Computed values

PBE0-D3(BJ)//ωB97X-D3(BJ) predicts that the gas-phase dissociative ionization e⁻ + Zn(NMe2)2 → Zn(NMe2) + NMe2⁺ (rearranged) + 2 e⁻ (remark: not checked against measurements) has a thermochemical threshold at 0 K of 8.70 eV.